1. Ba₃Zn₅Sc₂O₁₁ (F4̄3m): r2SCAN meta-GGA size of the Sc NMR quadrupolar coupling CQ 4.44 MHz, frequency of the uppermost Sc NQR line 0.952 MHz
2. NaCuGaF₆ (C2/c): r2SCAN+U size of the Cu NMR quadrupolar coupling CQ 159 MHz, frequency of the uppermost Cu NQR line 79.6 MHz, principal component of the electric field gradient at the gallium site -2.29 ×10²¹ V/m², Ga quadrupolar asymmetry parameter ηQ 0.68, size of the Ga NMR quadrupolar coupling CQ 9.48 MHz, frequency of the uppermost Ga NQR line 5.09 MHz
3. Sc4CoPdCu2 (R-3m): r2SCAN meta-GGA size of the Pd NMR quadrupolar coupling CQ 15.9 MHz, frequency of the uppermost Pd NQR line 4.77 MHz, principal component of the electric field gradient at the copper site 0.36 ×10²¹ V/m², Cu quadrupolar asymmetry parameter ηQ 0.00, size of the Cu NMR quadrupolar coupling CQ 1.89 MHz, frequency of the uppermost Cu NQR line 0.945 MHz
4. GaHfS (P4/nmm): r2SCAN meta-GGA size of the Hf NMR quadrupolar coupling CQ 428 MHz, frequency of the uppermost Hf NQR line 91.8 MHz, principal component of the electric field gradient at the sulfur site -2.63 ×10²¹ V/m², S quadrupolar asymmetry parameter ηQ 0.00, size of the S NMR quadrupolar coupling CQ 4.42 MHz, frequency of the uppermost S NQR line 2.21 MHz
5. Ti₂NbSe₄ (C2/m): r2SCAN meta-GGA size of the Nb NMR quadrupolar coupling CQ 24.3 MHz, frequency of the uppermost Nb NQR line 3.95 MHz
6. Ba2Ca2Bi2S (I4/mmm): r2SCAN+rVV10 size of the Ca NMR quadrupolar coupling CQ 4.89 MHz, frequency of the uppermost Ca NQR line 1.05 MHz, principal component of the electric field gradient at the bismuth site -7.46 ×10²¹ V/m², Bi quadrupolar asymmetry parameter ηQ 0.00, size of the Bi NMR quadrupolar coupling CQ 76.1 MHz, frequency of the uppermost Bi NQR line 12.7 MHz
7. Cs₃Na₃PbBr₈ (R3̄m): r2SCAN+rVV10 size of the Na NMR quadrupolar coupling CQ 0.392 MHz, frequency of the uppermost Na NQR line 0.220 MHz, principal component of the electric field gradient at the lead site 2.90 ×10²¹ V/m², Pb quadrupolar asymmetry parameter ηQ 0.00
8. CsRbPtF₆ (P3̄1c): r2SCAN meta-GGA size of the Rb NMR quadrupolar coupling CQ 14.0 MHz, frequency of the uppermost Rb NQR line 7.02 MHz, principal component of the electric field gradient at the fluorine site 21.0 ×10²¹ V/m², F quadrupolar asymmetry parameter ηQ 0.02
9. KZrSe₂F (P2₁/m): r2SCAN+rVV10 size of the Zr NMR quadrupolar coupling CQ 25.6 MHz, frequency of the uppermost Zr NQR line 7.67 MHz, principal component of the electric field gradient at the fluorine site 3.39 ×10²¹ V/m², F quadrupolar asymmetry parameter ηQ 0.24
10. LaPd₃Ge₂ (P6₃/mmc): r2SCAN meta-GGA size of the Ge NMR quadrupolar coupling CQ 9.51 MHz, frequency of the uppermost Ge NQR line 1.58 MHz
11. CaPtIn (P6̄2m): r2SCAN meta-GGA size of the In NMR quadrupolar coupling CQ 68.6 MHz, frequency of the uppermost In NQR line 11.0 MHz
12. Pd₂Pt₅Al (Pbam): r2SCAN meta-GGA size of the Al NMR quadrupolar coupling CQ 2.63 MHz, frequency of the uppermost Al NQR line 0.784 MHz
13. Rb₃In₃SnO₈ (R3̄m): r2SCAN meta-GGA size of the In NMR quadrupolar coupling CQ 162 MHz, frequency of the uppermost In NQR line 26.9 MHz, principal component of the electric field gradient at the tin site 6.46 ×10²¹ V/m², Sn quadrupolar asymmetry parameter ηQ 0.00
14. SrLa2P2N6 (P-1): r2SCAN meta-GGA size of the La NMR quadrupolar coupling CQ 41.9 MHz, frequency of the uppermost La NQR line 8.08 MHz, principal component of the electric field gradient at the phosphorus site 10.2 ×10²¹ V/m², P quadrupolar asymmetry parameter ηQ 0.30
15. Zr₂TiAgC (P4/mmm): r2SCAN meta-GGA size of the Ti NMR quadrupolar coupling CQ 83.8 MHz, frequency of the uppermost Ti NQR line 18.0 MHz, principal component of the electric field gradient at the silver site -1.25 ×10²¹ V/m², Ag quadrupolar asymmetry parameter ηQ 0.00, principal component of the electric field gradient at the carbon site -0.29 ×10²¹ V/m², C quadrupolar asymmetry parameter ηQ 0.00
16. Tl2Ag2GeTe4 (Fmm2): r2SCAN+rVV10 size of the Ge NMR quadrupolar coupling CQ 5.20 MHz, frequency of the uppermost Ge NQR line 0.823 MHz